Simulation summary

* ordered Hf0.5Zr0.5O2 (Pc, monoclinic), (La_Hf–Ta_Hf) defect complex, polar orthorhombic phase, Hf and Zr in alternate (001) planes, charge -1, spin 1/2, about C1 symmetry, nucleus: O with 1 Ta at 1.97 Å, 1 Zr at 2.08 Å and 1 La at 2.40 Å, 1.97 Å from the atom with the most spin: r2SCAN on HSE06 geometries nuclear quadrupole coupling constant of ¹⁷O 2.23 MHz, net spin within the atom's Voronoi cell 0.046 electrons
* 4H-SiC (P63mc), Ti on Si's site next to interstitial N, 4H polytype, charge 0, spin 1/2, on the quasi-cubic site of Si, about Cs symmetry, nucleus: Si with 4 C at 1.85 to 1.90 Å, 4.14 Å from the atom with the most spin, mean of 2 alike: PBEsol on HSE06 geometries (remark: the isotropic part lacks core polarization) isotropic hyperfine interaction with the ²⁹Si nucleus -9.94 MHz, anisotropic part b of the silicon-29 hyperfine interaction (where A∥ = a + 2b) -1.55 MHz
* polar orthorhombic ZrO2 (space group Pca2₁), (011) film at -3% in-plane biaxial strain, single-domain switching, cross-plane oxygen motion through Pbcm: DFT (PBEsol) (remark: not checked against measurements) polarization switching barrier 121.6 meV per formula unit, spontaneous polarization P_s (half the switched charge along c) 64.6 μC/cm²
* adsorbate-free Al(111), surface Al atom (bonded to 9 Al, and to Ni of the adsorbate; 0.1 Å above the adsorbate-free surface's top heavy atom; one of 3 alike) beside the adsorbed product of the step Ni(CO)4 → Ni(CO)3* + CO*, adsorbed at an areal density of 0.91/nm²: RPBE ΔSCF on r2SCAN+rVV10 geometries (remark: its lab check passed, but had no case like this; the product may have lower forms) Al 2p3/2 BE (vs. E_F, one-point calibration to experiment) 72.84 eV, Al 2p3/2 binding energy shift relative to the substrate peak 0.20 eV
* COOH* on hfac-precovered Ir(111) (1.9 hfac/nm²), 1.61 nm² cell, hfac: hexafluoroacetylacetonate: r2SCAN+rVV10//rev-vdW-DF2 (remark: the same calculation in rev-vdW-DF2 missed its lab check on clean surfaces; the clean surface's cell may differ in width) adsorption energy penalty vs. the clean surface (positive = weaker binding) 0.01 eV
* a-HfO2 with F coverage of 6.7 nm⁻², C atom (bonded to 3 H and Al, and to Hf of the surface) of intact adsorbed AlMe3, adsorbed at an areal density of 0.84/nm²: r2SCAN ΔSCF on r2SCAN+rVV10 geometries (remark: its lab check passed, but had no case like this; one small patch, and a learned potential made the glass; the surface is metastable, as it has a lower form) E_B(C 1s) (adsorbate-free surface E_vac = 0, calibrated to one experimental line) 289.17 eV
* a-Al2O3-coated a-In3GaZn2O8, O atom (bonded to 1 H at 0.96 Å, 1 Al at 1.91 Å and 1 In at 2.11 Å; bonded to the added H; 0.6 Å into the amorphous In3GaZn2O8 from the interface) at an In vacancy with added 2 H (charge -1; 2.0 Å into the amorphous In3GaZn2O8 from the interface) in a stack: HSE06 ΔSCF (remark: atoms' shifts narrowly missed their lab check; one small model of the interface) oxygen 1s binding energy minus its average over the interior of the amorphous In3GaZn2O8 lacking the defect 1.10 eV
* a-SiO2 with 2.1 OSiMe3/nm² and 2.1 OH/nm², etch step (*O)3Si(OH) + HF(g) + H2O(g) → (*O)2SiF(OH) + *OH + H2O(g) (HF breaking the Si-O back bond, with H2O as the proton's relay), scission of the 1.61 Å bond at the Si with starting Si-O bonds of 1.60, 1.61, 1.62 and 1.65 Å, in-plane cell area 1.45 nm²: RPBE//r2SCAN+rVV10 (remark: r2SCAN+rVV10 missed its lab check on barriers; a higher saddle may lie on the way; a lower path may exist; one patch of a glass that a learned potential made; one site of one small amorphous model; the product is barely a minimum) reverse barrier from the adsorbed products 0.06 eV
* B interstitial at the coincidence-site interface between Si-terminated CoSi2(111) and N-terminated WC-type TaN(0001), interfacial solute density of one atom per 0.86 nm², 7:12 surface cells in coincidence at 10.9°, TaN side strained by -2.2% and -2.2%: DFT (PBEsol) (remark: the same calculation in r2SCAN missed its lab check; an idealized interface, with no sites tried inside the TaN; it's nearly two separate defects in one place; a lower structure may exist; the clean interface may be only metastable; on the faces it's nearly two separate defects; the conductor would break within itself first; the fracture surfaces are metastable) Rice-Wang change in work of separation per solute atom, solute on the CoSi2 fracture surface (negative if embrittling) 0.54 eV
* gaseous BMe2Ph, name: dimethyl(phenyl)borane: G0W0@ωB97X-D3(BJ)//ωB97X-D3(BJ) binding energy of the occupied level numbered 1 from the HOMO, degenerate sets counted once 9.2 eV, binding energy of the occupied level numbered 2 from the HOMO, degenerate sets counted once 11.0 eV, binding energy of the occupied level numbered 3 from the HOMO, degenerate sets counted once 12.3 eV, binding energy of the occupied level numbered 4 from the HOMO, degenerate sets counted once 12.9 eV, binding energy of the occupied level numbered 5 from the HOMO, degenerate sets counted once 13.0 eV, binding energy of the occupied level numbered 6 from the HOMO, degenerate sets counted once 13.5 eV
* amorphous phase of In-Ga-Zn-O with 2:1:2 cation stoichiometry, O atom (of those within 4 Å) whose 1s level changes most at an O vacancy (charge 0): r2SCAN with a full core hole (remark: such values missed their lab check; a learned potential made the glass; some sites may ionize in a larger cell; some sites include a lasting rearrangement of the glass) mean O K-edge leading-edge position at 0.25 Mb for the 3 sites with 1 In and 2 Ga in the first coordination shell (1 eV broadening, calibrated to the experimental ZnO peak position) 532.01 eV, site-averaged O K-edge XANES centroid (27 sites, range 528–548 eV, broadening 1 eV, aligned to the experimental ZnO peak) 538.56 eV, O K-edge XANES centroid energy (min. of 27 sites, range 528–548 eV, broadening 1 eV, calibrated to the expt. ZnO peak) 538.13 eV, center of gravity of the O K-edge absorption spectrum between 528 and 548 eV (broadened by 1 eV, calibrated against the measured peak of ZnO, highest of 27 sites) 539.17 eV, O K-edge centroid scatter (1σ, 27 sites) 0.29 eV
* LaF3(0001) surface, ligand transfer F* + AlCl(CH3)2 → Cl* + AlF(CH3)2, which hands Cl to a top La atom (originally bonded to 9 F; already with 1 Cl in place of as many F), surface unit cell of 1.33 nm²: RPBE//r2SCAN+rVV10 (remark: not checked against measurements; other bonds change too; the ligand ends on another atom) ΔE_rxn from the most strongly bound state found to the separated products 0.73 eV
* wurtzite AlN with Ca on 12.5% of the cation sites and Sn on 12.5% of the cation sites, stress-free, one quasi-random Al36Ca6Sn6N48 cell, uniform polarization reversal through the layered hexagonal structure: DFT-LDA (remark: not checked against measurements) polarization switching barrier 201.8 meV per formula unit, reaction energy of polarization switching, E_final − E_initial, without dopant rearrangement -10.1 meV per formula unit, spontaneous polarization P_s (half the switched charge along c) 123.8 μC/cm²
* tetragonal CuAl2 (I4/mcm, tetragonal), Re randomly substituted for Cu, Cu-site fraction 36%, overall site fraction 11.9/100: DFT (PBEsol) (remark: not fully relaxed) RMS atomic displacement from lattice sites 0.13 Å, largest principal strain against the perfect crystal at equal volume, in any cell, uncertain by up to 2 points 1.9 %
* Mo(110)-(2×1)-O (θ = 1/2, 3-fold hollow sites), N atom (bonded to 2 C and Hf; one of 2 alike) of intact adsorbed Hf(NEtMe)4, adsorbed at an areal density of 0.55/nm²: RPBE ΔSCF on r2SCAN+rVV10 geometries (remark: not checked against measurements; at best metastable, as a reacted form is lower) core-level N 1s binding-energy shift (relative to N bonded to 2 C and Hf in gaseous Hf(NEtMe)4, after adding the adsorbate-free surface's work function) -0.44 eV
* amorphous Si3N4 surface terminated with 4.3 NH2 and 4.3 NH groups per nm², band of the symmetric N-C stretch of CH3 bonded to N (mixed with the rock of CH3 bonded to N; the higher in wavenumber of 2 such; 2 modes per cell) at the reacting site after the step N-H* + Hf(NMe2)4 → N-Hf(NMe2)3* + HNMe2, 1.2 nm² supercell: r2SCAN+rVV10 (remark: one small patch, and a learned potential made the glass; the product may have lower forms) ⟨d⟩ of the stretching bonds 1.449 Å, bond-parallel Cartesian force constant k_∥ between the two bonded atoms 20.1 eV/Å², relative weight of the specified vibration in the band 70 %